DFT results

| Compound | Symmetry | Case | Functional | Result | measured |
|---|---|---|---|---|---|
| GeCl2 | Pnma | - | rev-vdW-DF2 | formation energy -0.95 eV per atom | - |
| B2SeS | P3m1, #156 | - | r2SCAN | magnetic moment 0.00 μB per atom | - |
| GaCuI4 | I-4, #82 | - | r2SCAN+rVV10 | static dielectric constant κ 6.2 | - |
| antiperovskite Ni3CoN | - | - | r2SCAN | root mean square Fermi velocity 2.58 10⁵ m/s; majority-minus-minority spin difference in the squared Drude plasma frequency Δ(ω_p²) -2.2 eV² | - |
| Sr2PbN | Cmcm | - | rev-vdW-DF2 | V/N 26.1 A^3/atom | - |
| Pb3Lu | Pm-3m, #221 | - | linear response in PBEsol | electron-phonon coupling strength 1.04 | - |
| MgLa2Si2Te2 | R-3m, #166 | - | r2SCAN | electrical resistivity at 300 K 44.6 μΩ-cm | - |
| Zr2CTe | P63/mmc, #194 | - | r2SCAN | theoretical density 7.33 g/cc; energy relative to competing phases -29 meV atom⁻¹; E_coh per atom 6.37 eV per atom; DOS at the Fermi level 0.21 per eV per atom | - |
| InPd5As | P4/mmm, #123 | - | r2SCAN | magnetic moment 0.00 μB per atom | - |
| KCaH3 | Pm-3m | - | r2SCAN | computed band gap 3.80 eV | - |
| LaI2F | P63/mmc, #194 | - | r2SCAN+D4 | V/N 31.8 A^3/atom | - |
| SnAu2K2S4 | P-1, #2 | - | r2SCAN+rVV10 | theoretical density 5.02 g/cc; energy relative to competing phases -14 meV atom⁻¹; E_coh per atom 3.59 eV per atom | density = 4.941 g/cm³ (triclinic, X-ray density from lattice parameters) |
| Fe4ScSi2 | Pnnm, #58 | - | r2SCAN | V/N 13.2 A^3/atom | - |
| ScTlS2 | P63/mmc, #194 | - | r2SCAN+rVV10 | static dielectric constant κ 25.7 | - |
| rutile tin dioxide | P42/mnm, #136 | temperature: 300 | r2SCAN | maximum directional lattice thermal conductivity at 300 K from the Boltzmann transport equation with r2SCAN 59.90 W/m-K; lattice thermal conductivity along the least conductive direction at 300 K (r2SCAN) 39.26 W/m-K; r2SCAN anisotropy ratio (max/min) of the lattice thermal conductivity κL at 300 K 1.5; κL (avg., isotopically pure, 300 K, r2SCAN-BTE) 48.76 W/m-K; ⟨Γ/ω⟩ (phonon BTE, r2SCAN, 300 K) 0.7 %; phonon mean free path at which the normalized cumulative κL reaches 0.5 (BTE with r2SCAN, T = 300 K) 80.3 nm | - |
| MgSnF4 | C2/c | - | HSE06 | computed band gap 4.53 eV | - |